First-principles data

According to EV93, a neutral Se-site vacancy (site 1 of 4) in a sheet of Mo₃S₂Se₄ (27-site supercell) (remark: doubtful) has an ionization energy of 5.0 eV.